Computed values

Within a mean-field microkinetic model on optB88-vdW//rev-vdW-DF2 (worse than guessing on published processes), a thermal MoI4–SiH2I2 ALD cycle for MoSi2 on the Mo/Si-terminated (110) face of tetragonal MoSi2 (doses: 10 Pa for 2 s then 100 Pa for 10 s, with 5 s purges) (remark: this model missed its lab check; growth from the precursor alone may be false; some by-products' volatility is assumed; self-limited growth) is found to have a net Mo GPC at 300 °C of 0.17 atoms/nm², a net Si GPC at 300 °C of 0.33 atoms/nm², a net Mo GPC at 400 °C of 5.1 atoms/nm² and a net Si GPC at 400 °C of 10 atoms/nm².
Within a mean-field microkinetic model on r²SCAN+rVV10//rev-vdW-DF2 (worse than guessing on published processes), Mo deposition on an Mo(111) substrate by thermal ALD with sequential exposures to Mo(C6H6)2 and then O3 (doses: 10 Pa for 2 s then 100 Pa for 10 s, with 5 s purges) (remark: this model missed its lab check; the growth of metal is probably false, as such processes give oxides; the model has no sink for the precursor's carbon, so any that stays limits growth; saturation is unsure, as dense layers rebuild the surface; self-limited growth, with solid MoO2 favoured) is found to have a net Mo GPC at 300 °C of 1.5 atoms/nm².